Computed values

r2SCAN meta-GGA run on rock-salt GaTe (Fm-3m) finished: mean density of states in a window of roughly ±0.2 eV centred on EF = 0.384 states/eV per atom, average band velocity magnitude at EF = 11.69 10⁵ m/s
DFT (PBEsol) run on IrRhGe₄ (P4/mmm) finished: mean density of states in a window of roughly ±0.2 eV centred on EF = 0.404 states/eV per atom
DFT-LDA run on Ti₃GaC (Pm3̄m) finished: mean density of states in a window of roughly ±0.2 eV centred on EF = 0.633 states/eV per atom
HSE06 hybrid DFT run on Ni6Ga2Al (C2/m) finished: mean density of states in a window of roughly ±0.2 eV centred on EF = 0.410 states/eV per atom